Within r2SCAN+rVV10 with HSE06 band edges, Pb on Zn's site in ZnTe in F-43m is found to have a ZPL energy for electron capture by the +1 charge state of 1.65 eV, a relaxation energy for electron capture in charge state +1 of 0.21 eV, a mean phonon energy of the q → q − 1 electron-capture transition with q = +1 of 16 meV, a classical CC-diagram barrier to nonradiative electron trapping by a defect of charge +1 of 2.46 eV and a photoluminescence linewidth at 300 K for recombination of a conduction-band electron with the defect in charge state +1 of 0.25 eV. A Si atom (in ClH3NSi; bonded to H, N and Cl, and to O of the surface) of the adsorbed product of the step O-SiHCl2* + NH3 → O-SiHCl(NH2)* + HCl (earlier: SiHCl3 binds at O-H and loses Cl as HCl) on α-cristobalite SiO2(101) with 4.9 single silanols per nm² (coverage 0.61 per nm²) was studied in r2SCAN ΔSCF on r2SCAN+rVV10 geometries (remark: its lab check passed, but had no case like this; the product may have lower forms), where its EB(Si 2p3/2) (adsorbate-free surface E_vac = 0, calibrated to one experimental line) equals 108.45 eV, its binding energy offset of the silicon 2p3/2 photoemission peak from the substrate's own peak equals -0.19 eV, its Si 2p3/2 XPS shift due to initial-state effects, measured from the substrate's own peak equals -0.13 eV and its final-state component of the Si 2p3/2 CLS (referenced to the substrate line) equals -0.06 eV. Within HSE06 hybrid DFT, C_La in hexagonal lanthanum sesquioxide in P-3m1 (net spin 1 μB at charge -2 and 2 μB at charge -3, in a metastable form at charge -3) (remark: it has rearranged away from the named sites; one charge is never the lowest (negative U); the same atoms are lower as another defect; from an extrapolated curve; such barriers missed their lab check, and real ones can be far lower) is found to have an activation barrier for capture of an electron at charge -2, Marcus model of 0.10 eV. Within r2SCAN meta-GGA, P trapped at a vacancy of N in Ta2N in P-31m (the lowest of the inequivalent N sites, P next to 6 Ta) is found to have a nearest P–Ta separation of 2.33 angstrom and a P–vacancy distance (vacancy on the nearest ideal N site) of 0.00 angstrom. Within HSE06 on r2SCAN geometries, an H on metal at an O vacancy holding one H (charge +1) in amorphous In-Zn-O with In:Zn = 1:5 (remark: such values missed their lab check, which had only other elements; a learned potential made the glass; some sites include a lasting rearrangement of the glass) is found to have an avg. absolute ²H QCC (C_Q, 19 sites) of 0.050 MHz, a min. absolute ²H QCC (C_Q, 19 sites) of 0.029 MHz, a ²H C_Q magnitude (max. of 19 sites) of 0.067 MHz, a 1σ scatter of absolute ²H C_Q values over 19 sites of 0.011 MHz, a mean magnitude of the nuclear quadrupole coupling constant C_Q of ²H over the 7 sites bonded to 1 In and 1 Zn of 0.049 MHz and a ²H NQCC magnitude abs(C_Q), averaged over the 7 sites where it is bonded to 2 Zn of 0.056 MHz. Within HSEsol, the (B_Si + O_N) complex in sinoite (disilicon dinitride oxide) (in its lowest form at each charge) (remark: the pair may not be bound; not checked against measurements) is found to have a lowest principal elastic dipole moment at charge -2 and EF = Ev (positive sign: defect expands the lattice) of -13.4 eV, an elastic dipole tensor, middle principal component, q = -2, EF at VBM, positive if the defect expands the lattice of 4.4 eV and a P1 in the -2 charge state for EF = Ev (elastic dipole principal values ordered P1 ≥ P2 ≥ P3, positive for dilatation of the crystal) of 13.3 eV. Within r2SCAN meta-GGA, interstitial O near the interface of SiO2 on Si0.75Ge0.25(001) strained to Si (1.7 Å into the Si0.75Ge0.25 from interface 1, bonded to 3 Si at charge +2, bonded to 2 Si at charge 0) (remark: one site in one model; shallow levels aren't counted) is found to have a stable charge from the valence band maximum to the conduction band minimum of Si0.75Ge0.25 of 0.00 e. Cd hopping between interstitial positions in hafnium(III) nitride in Fm-3m was studied in PBEsol on r2SCAN geometries (remark: not checked against measurements), where its migration barrier in all three dimensions equals 2.64 eV, its solution energy at the highest saddle point, relative to bulk Cd equals 14.95 eV, its energy of the true interstitial relative to the lowest-energy configuration, in which it occupies a host site equals 1.94 eV and its interstitial migration energy Em along a path that never takes a substitutional site equals 0.70 eV. the Ir(C2H5)(CO)3* fragmentation step giving Ir(CO)3* + C2H5* on an Ir(111) slab was studied in optB88-vdW//rev-vdW-DF2 (remark: the same calculation in rev-vdW-DF2 missed its lab check; a ligand is bound by another atom than usual), where its energy barrier for the surface reaction from the adsorbed initial state equals 1.08 eV. Within G0W0@ωB97X-D3(BJ)//ωB97X-D3(BJ), gaseous IrCl3(OH) (name: trichloro(hydroxo)iridium) (remark: not checked against measurements) is found to have an EB of occupied level 7 (numbered from the HOMO, degenerate levels grouped) of 11.6 eV, an EB of occupied level 8 (numbered from the HOMO, degenerate levels grouped) of 11.9 eV, an EB of occupied level 9 (numbered from the HOMO, degenerate levels grouped) of 12.1 eV, an EB of occupied level 10 (numbered from the HOMO, degenerate levels grouped) of 12.3 eV, an EB of occupied level 11 (numbered from the HOMO, degenerate levels grouped) of 12.4 eV and an EB of occupied level 12 (numbered from the HOMO, degenerate levels grouped) of 12.9 eV. The (Ca_Zr + Ti_Zr) complex in monoclinic zirconium(IV) oxide in P2_1/c (charge -1, spin 1/2, about C1 symmetry, nucleus: Zr with 7 O at 1.99 to 2.35 Å, 2.19 Å from the atom with the most spin) was studied in PBEsol on HSE06 geometries (remark: this charge is never the stable one; the isotropic part lacks core polarization), where its anisotropic component (A∥ − A_iso)/2 of the ⁹¹Zr hyperfine tensor equals -0.60 MHz. The reaction Si-C + H2S → Si-SH + H-C of one molecule with one Si-C bond in silicon oxycarbide (amorphous, 9 at% C, 0 at% H, model formula Si42C10O64) (mean over 3 typical bonds) was studied in r2SCAN on r2SCAN+rVV10 geometries (remark: the same calculation in r2SCAN+rVV10 missed its lab check on reaction energies; the glass is a bond-switching model; many such bonds gave no path), where its ΔrE relative to the infinitely separated molecule and glass, negative if exoergic equals 1.44 eV. Within r2SCAN+rVV10 + harmonic transition-state theory on rescaled r2SCAN geometries and vibrations, C hopping between interstitial positions in platinum dialuminide in Fm-3m (at rest C takes a site of Pt and pushes that atom out, under 1 bar each of CH4 and H2, as if the solution stayed dilute and no compound formed) (remark: not checked against measurements; the lowest interstitial has a host atom off its site, which may take a high barrier to reach; in the undisturbed crystal it would dissolve less, bind to vacancies more strongly and perhaps move faster) is found to have a log₁₀ of the permeability Φ (atoms m⁻¹ s⁻¹) at 100 °C of -34.1, a log₁₀ of the permeability Φ (atoms m⁻¹ s⁻¹) at 400 °C of -6.3 and a log₁₀ of the permeability Φ (atoms m⁻¹ s⁻¹) at 800 °C of 6.9. Within r2SCAN+rVV10, antipolar orthorhombic (Pbca) HfO2 with La on 6.25% of the cation sites and compensating vacancies on 1.56% of the O sites (clamped to the polar phase's (111) plane at -2% biaxial strain, in its own lowest orientation, one quasi-random Hf30La2O63 cell) is found to have a volume per cation of 32.78 Å³ and an average in-plane stress (positive = tensile, negative = compressive) of -8.5 GPa. a shorted capacitor of polar (Pca21) Hf0.5Zr0.5O2 (001) between N-ended HfN(111) electrodes (8 cation planes thick, ordered alloy, rock-salt HfN strained to fit the film, abrupt single-domain model, polarization counted from cubic fluorite, planes counted from the interface that the polarization points away from) was studied in r2SCAN+rVV10 (remark: not checked against measurements; the electrode is strained by up to 5.3%; an electrode reconstructed), where its N(EF) in cation plane 1 equals 0.00024 per eV per cation, its N(EF) in cation plane 2 equals 1.9e-05 per eV per cation, its N(EF) in cation plane 3 equals 1.3e-05 per eV per cation, its N(EF) in cation plane 4 equals 0.00020 per eV per cation, its N(EF) in cation plane 5 equals 0.00086 per eV per cation and its N(EF) in cation plane 6 equals 0.015 per eV per cation. The (La_Al + O_i) complex in alpha-aluminum(III) oxide in R-3c (charge +2, spin 1, about C1 symmetry, nucleus: O with 3 Al at 1.88 to 2.01 Å and 1 O at 2.10 Å, with the most spin) was studied in r2SCAN on HSE06 geometries, where its eQV_zz/h at the ¹⁷O nucleus equals -7.97 MHz and its net unpaired spin inside the atomic Voronoi polyhedron equals 0.502 electrons. Within r2SCAN+rVV10, the etch step *RuF4 + *F → RuF5(g) (the Ru is an adatom, and takes F from the terrace) on RuAl(110) with a terrace F coverage of 9.0 nm⁻² (1.00 nm² cell) (remark: its electronic state is in doubt; other bonds change too; r2SCAN+rVV10's magnetism here may be an artefact) is found to have a ΔE_ZPE for the forward barrier, taken from the beginning of the path of -0.02 eV. Ga on Si's site near the interface of Si3N4 on the polar faces of GaN (2.6 Å into the amorphous Si3N4 from interface 1, the Ga face, (0001), of GaN against Si3N4, at a site bonded to 4 N) was studied in r2SCAN meta-GGA (remark: one site in one model; shallow levels aren't counted; the defect moves or rebonds away from this site), where its stable defect charge at EF − EV = 0, with EV that of GaN equals 0.00 e and its equilibrium charge state with EF at the conduction band edge of GaN equals -1 e. Within PBEsol ΔSCF on r2SCAN+rVV10 geometries, an O atom (bonded to C, and to Ti of the surface) of intact adsorbed CF3COOH on bare TiO2 anatase (101) surface (coverage 0.86 per nm²) (remark: its lab check passed, but had no case like this) is found to have an EB(O 1s) (adsorbate-free surface E_vac = 0, calibrated to one experimental line) of 538.20 eV and a binding energy offset of the oxygen 1s photoemission peak from the substrate's own peak of 2.53 eV. Within r2SCAN ΔSCF on r2SCAN+rVV10 geometries, a C atom (in C2H5Ga; bonded to 3 H and C) of reacted GaEt3 (split into C2H5Ga (on Ta), C2H5 (on Ta), C2H4 (on Ta) and H (on Ta)) on clean Ta(110) (coverage 0.81 per nm²) (remark: its lab check passed, but had no case like this; other products may be lower; the hole is probably overscreened in this small cell; a charge-transfer final state, so the main line may lie higher) is found to have a C 1s core-level binding energy relative to EF (calibrated against one experimental peak) of 284.87 eV. Sn_Y in cubic yttrium sesquioxide (on the Y site with 6 O neighbours at a mean 2.28 Å, net spin 0 μB at charge -1 and 1 μB at charge -2) was studied in HISS (remark: one charge is never the lowest (negative U); this method missed its lab check), where its charge-state transition level (1−/2−) referenced to the VBM equals 6.05 eV and its charge-state transition level (1−/2−) under the CBM equals 0.37 eV. interstitial Na near the Si4O5N2/Si(001) interface (1.4 Å into the amorphous Si4O5N2 from interface 2, bonded to 6 O at charge +1, Fermi level at the VBM of Si, against bcc Na) was studied in HSE06 hybrid DFT (remark: one site in one model; a hybrid's energy for a metal is a doubtful reference; not checked against measurements), where its defect formation energy E_f for q = +1 equals -0.91 eV. Within rev-vdW-DF2, the surface step CH3C(CH2)CH2* → CH2CCH2* + CH3* on aluminum/copper-terminated η2-CuAl(001), cell axes b < c < a (remark: not checked against measurements) is found to have an energy change of the surface reaction, each species adsorbed on its own of -0.02 eV. an Ag atom dissolved interstitially in amorphous Zr2Al2O7 (mean over cells' lowest sites) was studied in DD-PBE0 on r2SCAN geometries (remark: not checked against measurements; a learned potential made the glass), where its charge-state transition level (2+/1+) referenced to the VBM equals 1.55 eV. an oxygen vacancy close to the interface between amorphous SiO2 and (-201) β-Ga2O3 (1.7 Å into the β-Ga2O3 from interface 1, total charge 0, reaction: the O vacancy + H2 → 2 H on its cations) was studied in r2SCAN meta-GGA (remark: one path at one site in one model; the start was held apart, and is no minimum; not checked against measurements), where its barrier for the forward reaction equals 0.81 eV and its reaction energy ΔEr (EFS − EIS) equals -1.14 eV. Within LAK ΔSCF on r2SCAN geometries, a Ti atom (bonded to 5 N at 1.97 to 2.12 Å and 1 F at 2.37 Å; bonded to the added F; 2.2 Å into the electrode from the electrode's outer plane) at interstitial F (2.3 Å into the electrode from the electrode's outer plane) in a stack of monoclinic HfO2(010) between TiN(001) electrodes (remark: atoms' shifts narrowly missed their lab check; one small model of the interface; the stack has a lower, rebuilt form; includes a wider rearrangement of the stack; atoms move off their sites) is found to have an EB(Ti 2p, with defect) − EB(Ti 2p, same atom without defect) of -0.15 eV. Within ωB97X-D3(BJ), the reactant adduct in the vapor-phase ligand-exchange step IrH2F4 + SiH4 → IrH3F3 + SiH3F (doublet) (remark: a species has a lower, rearranged form) is found to have an entropy difference ΔS vs. free reactants (298 K, 1 bar) of -134.1 J/(mol K). Si2H6* → SiH3SiH2* + H* on the Si-terminated TaSi2(10-12) surface with 7.9 CH3O/nm² preadsorbed (1.53 nm² cell) was studied in RPBE//rev-vdW-DF2 (remark: the surface itself rearranges; the layer rearranges into a lower form than its reference; an adsorbed state may be short-lived; it may split as it lands; the layer has a lower arrangement that the search missed; counts from the reactant's rearranged layer; the top may be too high, as its layer is in a higher form than the reactant's; the search may have missed a lower arrangement of the layer; may include a further rebuilding of the surface; the barrier may be far too high, as the top wasn't joined to the reactant; no saddle, as the path falls straight to the products; the reactant is unbound in this method, so this means little), where its energy barrier of the proposed pathway from the adsorbed reactant equals 1.14 eV. Within harmonic transition-state theory on optB88-vdW//rev-vdW-DF2, the reaction Rh(MeCp)* + H* → Rh* + MeCpH* on Rh(211) (MeCpH: 1-methylcyclopentadiene) (remark: the same calculation in rev-vdW-DF2 missed its lab check on barriers; an adsorbate's ring lies on the surface, and has nearly left its metal; the saddle is only one stage's, and another may be higher; the barrier may be too low, as DFT didn't follow the whole path; DFT didn't follow the whole path) is found to have a log10 of the forward rate coefficient in s⁻¹ per surface site at 200 °C, for unit coverages of the reactants of -3.8, a log10 of the forward rate coefficient in s⁻¹ per surface site at 300 °C, for unit coverages of the reactants of -1.1 and a log10 of the forward rate coefficient in s⁻¹ per surface site at 400 °C, for unit coverages of the reactants of 0.9. one O2 molecule interacting with a free-standing graphene sheet with a ring hexavacancy whose 6 edge atoms are each bonded to one H atom (at the transition state for passing through) was studied in r2SCAN+rVV10, where its centre-of-mass height above the mid-plane of the sheet equals 0.01 angstrom, its in-plane c.m. offset from the middle of the defect equals 0.00 angstrom, its tilt angle of the molecule with respect to the normal of the sheet equals 19 °, its molecular Bader charge equals -0.30 e, its minimum distance between O of the molecule and H of the sheet equals 1.97 angstrom and its O–O bond length of the molecule equals 1.269 angstrom. A Zn atom (bonded to 3 O at 1.82 to 1.93 Å; 3.4 Å from the defect's centre; 1.6 Å into the amorphous In3GaZn2O8 from the interface) at an O vacancy with 2 Al in place of 2 Hf beside it (charge 0; 1.1 Å into the amorphous HfO2 from the interface) in a stack of amorphous HfO2 on an amorphous In3GaZn2O8 substrate was studied in r2SCAN ΔSCF on HSE06 geometries (remark: atoms' shifts narrowly missed their lab check; one small model of the interface; includes a wider rearrangement of the stack; atoms move off their sites), where its zinc 2p binding energy minus its average over the interior of the amorphous In3GaZn2O8 lacking the defect equals 0.74 eV. An In atom (bonded to 5 O; 3.40 Å from the defect) at an O vacancy with one H 2.6 Å away (charge -1; as H on metal; the missing O was bonded to 3 In; the metals nearest to the vacant site are In at 1.9 Å, In at 2.2 Å, In at 2.3 Å, In at 2.9 Å and Zn at 3.2 Å) in amorphous In-Ga-Zn oxide (In:Ga:Zn = 10:1:1) was studied in r2SCAN meta-GGA (remark: such values missed their lab check, which had only other elements; a learned potential made the glass; it may ionize in a larger cell; metals trap two of the electrons, and in HSE06 such forms are almost never as stable as charge +1), where its C_Q (e²qQ/h) of ¹¹⁵In equals 178 MHz and its asymmetry parameter η of the electric field gradient tensor equals 0.47.